According to PET-OMat-S (machine-learned potential), rhombohedral BeS3Te2Zn4 in R3m, no. 160 has a C44 of 24.66 GPa, a Poisson's ratio (Hill) of 0.300, a polycrystalline longitudinal sound velocity of 4.471 km/s, an isotropic aggregate V_S of 2.391 km/s and a Debye temperature (elastic) of 281.2 K.
At the HSE06 hybrid DFT level, orthorhombic IrSi5Ti2 in C222, no. 21 shows an electronic density of states near the Fermi level (within about 0.2 eV) of 0.359 states/eV per atom.
At the DFT (PBEsol) level, tetragonal BeTe4Zn3 in I-42m, no. 121 (biaxially strained by +2% in the (001) plane) shows a ΔE vs. the undeformed cell of 4.705 meV atom⁻¹ and a ⟨σ_∥⟩ (tension positive) of 1.401 GPa.
According to sX-LDA, tetragonal CsRbSe in P4/nmm, no. 129 has a calculated band gap E_g of 2.40 eV.
At the DFT (PBEsol) level, monoclinic ordered Hf0.25Zr0.25Ti0.5Si in Pm, no. 6 shows a formation enthalpy of -0.90 eV per atom.
At the r2SCAN meta-GGA level, Nb3B4 in Immm (-0.8% biaxial strain in the (100) plane) shows an electronic density of states near the Fermi level (within about 0.2 eV) of 0.274 states/eV per atom, a ΔE vs. the undeformed cell of 2.643 meV atom⁻¹ and a ⟨σ_∥⟩ (tension positive) of -5.207 GPa.
According to r2SCAN meta-GGA, TaZrC2 in R3m has a volume of 12.3 Å³ per atom.
At the PET-OMAD-S (machine-learned potential) level, orthorhombic STe2Zn3 in Imm2, no. 44 shows a frequency of the lowest Γ-point optical mode (negative values denote imaginary frequencies) of 51.12 cm^-1.